Simulation summary

| compound | space group | functional | remark | relative energy E_rel (reference: I4/mmm structure) [meV atom⁻¹] |
|---|---|---|---|---|
| tin(II) selenide | P63/mmc | HSE06 hybrid DFT | doubtful: it includes the strain energy of another functional's geometry | 50.82 |